1. hexagonal GaInSe3 in P6_1, #169: r2SCAN+rVV10 per-atom electron population of the occupied Se(4p) states 4.5, Se 4p-band center vs. VBM (occupied states) -2.11 eV
2. monoclinic F8Pu2U in C2/m, #12: r2SCAN+U U–F nearest-neighbor distance 2.30 Å, Pu–F nearest-neighbor distance 2.33 Å
3. orthorhombic LaO8Pu2U in Pmmm, #47: r2SCAN+U zz component of the La electric-field-gradient tensor in its principal axis system 1.54 ×10²¹ V/m², ηQ(La) 0.68, absolute value of the nuclear quadrupole coupling constant of lanthanum 7.69 MHz, highest nuclear quadrupole resonance frequency of lanthanum 1.57 MHz
4. tetragonal BaRu2Sb2 in I4/mmm, #139: r2SCAN+rVV10 per-atom electron population of the occupied Ba(5p) states 6.0, occupied Ba 5p band center relative to the Fermi level -13.89 eV, per-atom electron population of the occupied Ru(4d) states 7.7, occupied Ru 4d band center relative to the Fermi level -2.20 eV, per-atom electron population of the occupied Sb(5s) states 1.6, occupied Sb 5s band center relative to the Fermi level -10.10 eV
5. orthorhombic BaInSn3 in Cmcm, #63: r²SCAN real part of the dielectric constant at a wavelength of 633 nm 0.95, imaginary permittivity ε″ at 633 nm 24
6. monoclinic Ir2La3Si4 in C2/m, #12: r²SCAN La 5d PDOS at EF (states/eV/La atom) 0.50, La 4f PDOS at EF (states/eV/La atom) 0.076, Ir 5d PDOS at EF (states/eV/Ir atom) 0.25, Si 3p PDOS at EF (states/eV/Si atom) 0.15
7. Ba3LaScS6 in R-3c: r2SCAN+rVV10 hole effective mass in the ab plane 2.7 m0, m*h,∥c 3.0 m0
8. monoclinic CoFeP2 in P2_1/m, #11: r²SCAN zz component of the Fe electric-field-gradient tensor in its principal axis system -2.33 ×10²¹ V/m², ηQ(Fe) 0.78, zz component of the Co electric-field-gradient tensor in its principal axis system -1.40 ×10²¹ V/m², ηQ(Co) 0.46, absolute value of the nuclear quadrupole coupling constant of cobalt 14.3 MHz, highest nuclear quadrupole resonance frequency of cobalt 2.99 MHz
9. tetragonal Ag2CuGaSe4 in I-4, #82: r²SCAN elastic constant C11 68.7 GPa, elastic constant C12 63.5 GPa, elastic constant C13 56.7 GPa, elastic constant C33 65.3 GPa, elastic constant C44 13.3 GPa, elastic constant C66 20.0 GPa
10. C2H7FeO8P in P21/c: r2SCAN+U+rVV10 formation energy relative to the convex hull 92 meV/atom, density 2.56 g/cm3
11. tetragonal GeIn3Pt12 in P4/mmm, #123: r²SCAN unscreened Drude plasma energy 3.52 eV, minimum unscreened plasma energy over polarizations 3.11 eV, lowest plasmon excitation energy 22.84 eV, absorptance averaged over the solar spectrum in the opaque limit 40 %, visible transmittance T_vis at a film thickness of 10 nm 11 %, energy width ΔE of the hyperbolic window 0.00 eV
12. La2Pd3Ga4Al in P-4m2: r²SCAN bulk resistivity times mean free path along the axis where the product is largest 34.1 ×10⁻¹⁶ Ω m²
13. NaScIn2F6 in R3m: HSE computed Eg (direct) 4.11 eV, computed band gap including spin-orbit coupling 4.10 eV
14. hexagonal BaO in P6_3/m, #176: r2SCAN+rVV10 mean Bader charge on barium atoms 1.47 e, mean Bader charge on oxygen atoms -1.47 e
15. C44H30N4 in P-1: r2SCAN+rVV10 shifted to the HSE06 gap computed optical absorption onset relative to Eg 0.03 eV, absorption threshold for vertical transitions at α = 10 μm⁻¹ 2.01 eV, limiting efficiency of a 0.5-micrometre-thick solar cell based on the direct absorption spectrum 19.8 %
16. triclinic BaF8FeSn2 in P-1, #2: HSE highest Fe on-site moment magnitude within atom-centered spheres 3.42 Bohr magnetons